SnO$_{2}$ (space group I4/m) | DD-r2SCANH with spin-orbit coupling | excess of the smallest direct bandgap over the fundamental bandgap at the DD-r2SCANH level 0.17 eV
Li$_{2}$NiMnO$_{4}$ (space group P2) | r2SCAN+U | V/N 8.4 A^3/atom
MoSi (space group P213) | DFT (r2SCAN) | density ρ 7.19 g cm⁻³ | decomposition energy (negative if stable) 107 meV atom⁻¹ | E$_{coh}$ per atom 5.47 eV per atom | density of states at the Fermi level 0.61 per eV per atom
K$_{2}$Li$_{2}$PbO$_{4}$ (space group P-1) | DFT (r2SCAN) | formation energy -1.56 eV per atom